Computed values

BEEF-vdW run on ordered ScTe0.5S0.5 [R3m, rhombohedral] (remark: doubtful: the average over energy may be far from the value at the Fermi level itself, and can even change the other way) finished: density of states within about 0.2 eV of the Fermi level = 0.261 states/eV per atom
HISS run on BiLa3S3 [C2/m, monoclinic] finished: calculated band gap = 1.50 eV